Calculated properties

Within PBEsol, Si: the Si(001) surface with 4 N and 2 H added, structure c7678a is found to have a total energy change from the initial state of -5.89 eV.